First-principles data

We ran r2SCAN+rVV10 on Nb₄S₉Br₈ [I4mm] and found that its electric field gradient (EFG) Vzz at niobium nuclei is 4.48 ×10²¹ V/m², its EFG asymmetry parameter η at the Nb site is 0.18, its unsigned quadrupole coupling constant (QCC) of Nb is 34.6 MHz and its highest-frequency Nb NQR line is 5.76 MHz.
We ran r2SCAN meta-GGA on Sr₂RhIrGa₄ [Amm2] and found that its intensity reflection coefficient at 450 nm is 39 %, its intensity reflection coefficient at 550 nm is 56 %, its intensity reflection coefficient at 633 nm is 64 % and its intensity reflection coefficient at 650 nm is 65 %.
We ran r2SCAN shifted to the HSE06 gap on AgMg₂Nb₂O₈ [P1̄] and found that its n∞ is 2.18, its high-frequency dielectric constant ε∞ is 4.73, its refractive index at 589 nm is 2.44, its long-wavelength refractive-index anisotropy is 0.260, its optical anisotropy Δn (589 nm) is 0.436 and its photon energy hν at the 1 per micron onset of direct absorption is 2.13 eV.
When HoRuGa₃ [Pm3̄m] is calculated with r2SCAN meta-GGA, the B0 is 124 GPa.
We ran r2SCAN meta-GGA on HfNiCuZn [F-43m] and found that its L* is 76, its CIELAB a* (+ red, − green) is -2, its b* is 20 and its C*ab is 20.
When Y₂ScAl₂ [P4/mbm] is calculated with r2SCAN meta-GGA, the Al–Al nearest-neighbor distance is 2.64 Å, the NN Sc–Al separation is 3.04 Å and the NN Y–Al separation is 3.07 Å.
We ran r2SCAN+rVV10 on C₉H₁₃CuIN₉S₃ [P1̄] and found that its Pugh's ratio B/G is 2.45, its longitudinal wave velocity is 2.99 km/s, its transverse sound velocity is 1.54 km/s, its mean sound velocity vm is 1.72 km/s, its TD is 227 K and its κL,min is 0.66 W/(m·K).
When TaVGaC [P-3m1] is calculated with r2SCAN meta-GGA, the unsigned quadrupole coupling constant (QCC) of V is 0.541 MHz, the highest-frequency V NQR line is 0.116 MHz, the electric field gradient (EFG) Vzz at gallium nuclei is -12.8 ×10²¹ V/m², the EFG asymmetry parameter η at the Ga site is 0.00, the unsigned quadrupole coupling constant (QCC) of Ga is 53.1 MHz and the highest-frequency Ga NQR line is 26.5 MHz.
We ran r2SCAN+rVV10 on CsRbAgSb [Ama2] and found that its effective mass of electrons is 0.59 mₑ.
We ran r2SCAN+rVV10 on C₈H₆Cl₄CuN₄ [P2₁/c] and found that its B0 is 18 GPa.
When Co₂Ni₃ [R3̄m] is calculated with r2SCAN meta-GGA, the Co–Co nearest-neighbor distance is 2.45 Å and the Ni–Ni nearest-neighbor distance is 2.45 Å.
We ran r2SCAN+rVV10 on C₂H₈NCl [P2₁/m] and found that its electric field gradient (EFG) Vzz at nitrogen nuclei is 1.72 ×10²¹ V/m², its EFG asymmetry parameter η at the N site is 0.16, its unsigned quadrupole coupling constant (QCC) of N is 0.851 MHz, its highest-frequency N NQR line is 0.672 MHz, its electric field gradient (EFG) Vzz at chlorine nuclei is -2.99 ×10²¹ V/m² and its EFG asymmetry parameter η at the Cl site is 0.51.
We ran r2SCAN meta-GGA on La₆Ir₄Pd [I4̄2m] and found that its intensity reflection coefficient at 450 nm is 50 %, its intensity reflection coefficient at 550 nm is 53 %, its intensity reflection coefficient at 633 nm is 50 % and its intensity reflection coefficient at 650 nm is 50 %.
When V₂AuN [R3̄m] is calculated with r2SCAN meta-GGA (remark: With all its spins parallel, the crystal lies 21 meV per spin above this order in r2SCAN, which is far less than in the model. So its spins don't follow the model, and none of these values can be relied on), the antiferromagnetic ordering temperature is 281 K, the mean-field critical temperature is 407 K, the Weiss temperature θW is -781 K, the spin wave (SW) bandwidth WSW is 243 meV and the spin-wave velocity vsw (maximum) is 94 km/s.
When C12H12MnN10O2 [P21/c] is calculated with HSE06 hybrid DFT, the computed energy band gap is 3.17 eV.
We ran r2SCAN meta-GGA on Zr₂CrNi₉ [P4/mmm] and found that its m(Cr) is 2.68 Bohr magnetons.
When Ca₆As₂NS [P2₁/c] is calculated with r2SCAN meta-GGA, the average net Bader charge per Ca atom is 1.38 e, the average net Bader charge per As atom is -2.24 e, the average net Bader charge per N atom is -2.11 e and the average net Bader charge per S atom is -1.68 e.
We ran r2SCAN meta-GGA on MgPt₇Sb₂P₂ [I4/mmm] and found that its intensity reflection coefficient at 450 nm is 62 %, its intensity reflection coefficient at 550 nm is 63 %, its intensity reflection coefficient at 633 nm is 58 % and its intensity reflection coefficient at 650 nm is 56 %.
When Sc₃PSe₂ [Immm] is calculated with r2SCAN meta-GGA, the absorption cross section per particle volume (C_abs/V) for a small sphere immersed in water, 400 to 700 nm is 14 μm²/μm³ and the absorption cross section per particle volume (C_abs/V) for a small sphere immersed in water, 700 to 1350 nm is 20 μm²/μm³.
When Ca2Ag4Zn5 [Fmmm] is calculated with r2SCAN meta-GGA, the absorptive part of the interband relative permittivity at 3 eV is 5.5 and the absorptive part of the interband relative permittivity at 5 eV is 4.3.
When CaNiAs₂ [Cmcm] is calculated with r2SCAN meta-GGA, the ρ × λ (worst axis) is 40.2 ×10⁻¹⁶ Ω m².
When Pt₆CuZn₅ [Immm] is calculated with r2SCAN meta-GGA, the computed energy band gap is 0.00 eV.
We ran r2SCAN meta-GGA on Ca₂Zn₇F₁₈ [P1̄] and found that its effective electron mass at 13° to the [101] direction is 0.53 mₑ and its conduction-band effective mass normal to that direction is 0.50 mₑ.
We ran r2SCAN meta-GGA on BiHgOS [C2] and found that its computed energy band gap is 2.02 eV.